MnGe2O6 (space group C2/c) by hybrid DFT (HSE06) -> computed least direct gap 3.31 eV
SrMg3SnN4 (strontium magnesium tin nitride) (space group Cm) by hybrid DFT (HSE06) -> computed least direct gap 2.05 eV, computed band gap with spin-orbit coupling 2.03 eV, computed least direct gap with spin-orbit coupling 2.05 eV